Q: What does Tersoff (force field) give for ordered Si₀.₈₇₅Ge₀.₁₂₅ in No. 215 (+2.4% biaxial strain parallel to (001))?
A: The E(ε) − E(0) is 9.985 meV/atom and the average of the two in-plane principal stresses (tension taken as positive) is 3.235 GPa.

Task: estimate the LAK result for Mg₂AsCl in No. 160 ((0001)-plane biaxial strain: +3%, cell clamped out of plane).
Answer: E(ε) − E(0) 15.28 meV/atom and average of the two in-plane principal stresses (tension taken as positive) 2.897 GPa

Task: estimate the PET-OMAD-S (machine-learned potential) result for ordered CdSe₀.₇₅S₀.₂₅ in No. 221 (+1% biaxial strain parallel to (001)).
Answer: E(ε) − E(0) 1.898 meV/atom and average of the two in-plane principal stresses (tension taken as positive) 1.359 GPa

Task: estimate the PET-MAD-S 1.6 (machine-learned potential) result for La₂PdCuSb₄ in No. 115 (under +4.5% shear between [110] and [001]).
Answer: E(ε) − E(0) 3.270 meV/atom and shearing stress (τ) 0.991 GPa

Task: estimate the CHGNet 0.3.0 (machine-learned potential) result for brunogeierite (GeFe₂O₄) (-1.6% [111] uniaxial strain).
Answer: E(ε) − E(0) 0.948 meV/atom and uniaxial stress (tension positive) -1.612 GPa

Task: estimate the PET-OMat-S (machine-learned potential) result for Mg3Li2Au in P-3m1 (+1.5% biaxial strain in the (10-10) plane).
Answer: E(ε) − E(0) 2.012 meV/atom and average of the two in-plane principal stresses (tension taken as positive) 1.161 GPa

Q: What does r2SCAN+D3(BJ) give for SnSSe in No. 156 ((0001)-plane biaxial strain: +2.4%, cell clamped out of plane)?
A: The E(ε) − E(0) is 12.69 meV/atom and the average of the two in-plane principal stresses (tension taken as positive) is 3.329 GPa.

Task: estimate the PET-OMat-S (machine-learned potential) result for rutile SnO2 in P42/mnm (+1.12% shear strain between [100] and [001]).
Answer: E(ε) − E(0) 0.428 meV/atom and shearing stress (τ) 0.964 GPa